{"formula": "Nb4Ge2C", "sg": "Fd-3m", "case": "(311) surface", "xc": "r2SCAN", "surface formation energy [J m-2]": 2.18}
{"formula": "Hf4TiC5", "sg": "I4/m", "case": "(001) surface", "xc": "r2SCAN", "surface formation energy [J m-2]": 1.82}